Simulation summary

compound  symmetry  theory  real part of the dielectric constant at a wavelength of 633 nm  Im(ε) at 633 nm
Ga3 Mg3 Zr2  Pmmm  DFT-r2SCAN  6.4  21
B1 La1 Ni1 Rh2  P4/mmm  DFT-r2SCAN  6.0  30
Cu6GaSi  P-6m2  DFT-r2SCAN  -6.7  4.8
Au7 Ge1 Sr2  P-4m2  DFT-r2SCAN  -9.1  13
C1 Cr1 La1  P4/nmm  r²SCAN+rVV10  5.1  17
Co1 La6 Pd1 Rh2  R3  DFT-r2SCAN  -0.17  19
SrMg3Au2  P6/mmm  DFT-r2SCAN  -17  10
Al2 Hf1 Pd4 Y1  P-6m2  DFT-r2SCAN  -2.5  9.1
Al2 Fe5 Ga1  I4/mmm  DFT-r2SCAN  -1.6  15
Ag1 Ga1 Zn6  Amm2  DFT-r2SCAN  -36  9.4
In8 Mg1  I4/mmm  DFT-r2SCAN  -43  16
YScAl4  F-43m  DFT-r2SCAN  1.8  39
Au4 Cu4 Ga1  I4/mmm  DFT-r2SCAN  -12  6.2
La3YPd12  P4/mmm  DFT-r2SCAN  23  17
La1 Pt1 Sb1  P63mc  r²SCAN+rVV10  4.6  18
Mg14NiSn  Amm2  DFT-r2SCAN  -30  19